Crystal & Symmetry & System & Functional & Remark & Result & observed \\
\hline
InBi & P63/mmc & - & DFT-PBE & - & mean Fermi speed 7.762 10⁵ m/s; energy relative to the P4/nmm phase 87.68 meV per atom & - \\
PdNi2 & C2/c & +1.6% biaxial strain in the (010) plane & DFT-PBEsol & - & V/N 12.2 Å³/atom & - \\
GaAlS$_{3}$ & R32 & - & HSE06@PBE & - & calculated band gap E$_{g}$ 2.24 eV & - \\
SrAl2HfO6 & P4/mmm & at 1.5 GPa & PBE0@PBE & - & calculated direct band gap 5.325 eV & - \\
NbLa$_{3}$O$_{7}$ & Cmcm & - & DFT-r2SCAN & - & calculated direct band gap 3.470 eV & - \\
PdPt$_{2}$IrSi$_{4}$ & Pm & ε_[010] = -1%, uniaxial & DFT-PBEsol & - & longest center-to-vertex distance in the Pd coordination polyhedron 2.909 Å; average transverse strain 0.374 % & - \\
SnHfS$_{2}$Se$_{2}$ & - & nanosheet, +2% in-plane uniaxial strain perpendicular to the shortest lattice vector, other dimensions fixed & DFT-PBE & - & strain-induced change in total energy 2.380 meV per atom; 2D uniaxial stress σ (positive in tension) 0.885 N/m & - \\
ordered Ga$_{0.5}$Al$_{0.5}$N & P3m1 & at p = 12 GPa & PET-OMAD-S (machine-learned potential) & - & V/N 10.3 Å³/atom & - \\
ordered Zr$_{0.5}$Ti$_{0.5}$Si & Pmn2$_{1}$ & biaxially strained by +1% in the (001) plane & DFT-PBE & - & calculated band gap E$_{g}$ 0.00 eV & - \\
ordered Zn$_{0.75}$Hg$_{0.25}$Se$_{0.25}$Te$_{0.75}$ & R3m & - & Stillinger-Weber (force field) & - & bulk modulus B 53 GPa & - \\
Al$_{2}$LaRbGe$_{2}$ & Pmm2 & lattice fixed to that of CsLaAl$_{2}$Ge$_{2}$ & DFT-PBEsol & - & electronic density of states near the Fermi level (within about 0.2 eV) 0.489 states/eV per atom & - \\
AlNiCoMn & P4mm & +1.5% shear deformation between [110] and [001] & DFT-PBE & - & electronic density of states near the Fermi level (within about 0.2 eV) 0.482 states/eV per atom; spin polarization ratio near the Fermi energy 31.73 %; largest single-site spin moment (m$_{max}$) 3.088 μB & - \\
ordered BiSbS$_{1.5}$Se$_{1.5}$ & R3m & - & PBE+D3(BJ) & - & unit cell dimension a 4.015 Å; cell length c 55.60 Å; calculated density 6.383 g/cm^3; ⟨d$_{NN}$⟩ 2.786 Å; shortest center-to-vertex distance in the Sb coordination polyhedron 2.686 Å; longest center-to-vertex distance in the Sb coordination polyhedron 2.975 Å & - \\
zincblende InP & F-43m & biaxially strained by -1.2% in the (110) plane & GW (G₀W₀@PBE) & - & calculated band gap E$_{g}$ 0.99 eV & unstrained InP (cubic (-43m), F-43m): band gap 1.35 eV \\
austenitic GaMnNi$_{2}$ & - & ε_[111] = -0.75%, uniaxial & DFT-PBEsol & - & V/N 11.6 Å³/atom & - \\
HfZrSe4 & P-4m2 & - & DFT-r2SCAN & - & calculated direct band gap 0.719 eV & - \\
CoRu & P3m1 & - & MACE-MPA-0 (machine-learned potential) & - & formation enthalpy 0.13 eV per atom & - \\
Ti$_{2}$SnBa$_{3}$O$_{9}$ & P4/mmm & at p = 4 GPa & DFT-PBE & - & V/N 13.2 Å³/atom & - \\
BiAlSr$_{2}$O$_{6}$ & Fm-3m & - & DFT-r2SCAN & - & V/N 12.6 Å³/atom & - \\
Mn$_{4}$Sb$_{2}$Sn$_{2}$O$_{13}$ & P1 & - & PBE+U & - & largest single-site spin moment (m$_{max}$) 4.620 μB & - \\
Au$_{2}$In$_{2}$O$_{3}$S$_{3}$ & C2 & - & PW91 & doubtful: it includes the strain energy of another functional's geometry & formation enthalpy -0.52 eV per atom & - \\
MoSiC$_{2}$ & R3m & biaxially strained by -2.4% in the (10-10) plane & DFT-PBE & - & electronic density of states near the Fermi level (within about 0.2 eV) 0.422 states/eV per atom; mean Fermi speed 2.723 10⁵ m/s; strain-induced change in total energy 17.28 meV per atom; average in-plane normal stress (+ tensile, − compressive) -9.625 GPa & - \\
Li2MgSi2O6 & R-3 & - & MACE-MPA-0 (machine-learned potential) & - & formation enthalpy -2.50 eV per atom & - \\
TiSSe & - & sheet, +1.2% uniaxial strain in its plane, at right angles to a shortest lattice vector & DFT-r2SCAN & - & in-plane lateral strain -0.236 % & - \\
ordered Hg$_{0.5}$Zn$_{0.5}$S$_{0.5}$Se$_{0.5}$ & R3m & - & RPBE & - & elastic tensor component C$_{13}$ 37.17 GPa; elastic tensor component C$_{33}$ 93.61 GPa; elastic tensor component C$_{44}$ 16.10 GPa & - \\
AlBN$_{2}$ & P-3m1 & at p = 1 GPa & PBE+D3(BJ) & - & electron band mass 0.76 m₀ & - \\
Au5Ag2 & R-3m & +1.5% biaxial strain in the (0001) plane & r2SCAN+rVV10 & - & electronic density of states near the Fermi level (within about 0.2 eV) 0.275 states/eV per atom & - \\
AlInO$_{3}$ & R3m & biaxially strained by -1% in the (11-20) plane & r2SCAN+rVV10 & - & V/N 10.7 Å³/atom & - \\
ordered Ba$_{0.5}$Sr$_{0.5}$RuO$_{3}$ & Imm2 & - & SCAN & - & electronic density of states near the Fermi level (within about 0.2 eV) 0.244 states/eV per atom; spin polarization ratio near the Fermi energy -98.58 %; largest single-site spin moment (m$_{max}$) 1.367 μB & - \\
LaAl6 & Pm-3m & - & WC & doubtful: differences from other cells or methods may come from unequal k-meshes, smearings or other settings & electronic density of states near the Fermi level (within about 0.2 eV) 0.981 states/eV per atom & - \\
CdTl$_{2}$Se$_{2}$O$_{6}$ & R-3m & - & PW91 & - & electron band mass 0.85 m₀ & - \\
Li2SrSiO4 & P3121 & - & DFT-PBE & - & calculated direct band gap 5.094 eV & - \\